- B4 C4 Hg1 Li3 [P2/m]: PBE+D3(BJ) electronic density of states near the Fermi level (within about 0.4 eV) 0.191 states/eV per atom
- WRe3B8 [Imm2]: DFT (PBE) electronic density of states near the Fermi level (within about 0.4 eV) 0.259 states/eV per atom
- Co7 Mo3 W3 [R3m]: r2SCAN meta-GGA electronic density of states near the Fermi level (within about 0.4 eV) 1.039 states/eV per atom, spin polarisation of the electronic states near the Fermi level -22.55 %, highest spin moment of any atom 1.870 μ_B
- CuO2 (copper dioxide) [Fd-3m], (001)-plane biaxial strain: -1%: DFT (PBE) electronic density of states near the Fermi level (within about 0.4 eV) 0.740 states/eV per atom, spin polarisation of the electronic states near the Fermi level 56.26 %, highest spin moment of any atom 0.310 μ_B, strain energy -0.946 meV atom⁻¹, ⟨σ∥⟩ (tension positive) 0.426 GPa
- Al2 As7 Sc5 [C2/m]: r2SCAN meta-GGA electronic density of states near the Fermi level (within about 0.4 eV) 0.132 states/eV per atom
- Co3 Ta1 Ti2 [Cm]: LDA (VWN) electronic density of states near the Fermi level (within about 0.4 eV) 1.004 states/eV per atom
- Al9 Ta2 W1 [Fmmm]: DFT (PBE) electronic density of states near the Fermi level (within about 0.4 eV) 0.289 states/eV per atom
- NbW3S8 [Imm2], -3% biaxial strain in the (010) plane: r2SCAN meta-GGA electronic density of states near the Fermi level (within about 0.4 eV) 0.262 states/eV per atom
- O4 Ti1 V1 [Pnc2], [001] axis strained by -3%, remaining dimensions unchanged: r2SCAN meta-GGA electronic density of states near the Fermi level (within about 0.4 eV) 0.265 states/eV per atom, spin polarisation of the electronic states near the Fermi level 99.71 %, highest spin moment of any atom 1.015 μ_B, strain energy 11.50 meV atom⁻¹, stress along the uniaxial loading direction (positive for tension) -11.92 GPa
- Ta2NbTiN4 [P3m1], +1% biaxial strain in the (0001) plane: r²SCAN+SOC electronic density of states near the Fermi level (within about 0.4 eV) 0.302 states/eV per atom
- Ta3AlC2 MAX phase, -1% strain applied along the [0001] axis: r2SCAN meta-GGA electronic density of states near the Fermi level (within about 0.4 eV) 0.181 states/eV per atom, strain energy 1.455 meV atom⁻¹, stress along the uniaxial loading direction (positive for tension) -3.430 GPa
- Cr3 Fe1 S8 [R-3]: DFT (PBEsol) electronic density of states near the Fermi level (within about 0.4 eV) 0.372 states/eV per atom, spin polarisation of the electronic states near the Fermi level -85.45 %, highest spin moment of any atom 2.176 μ_B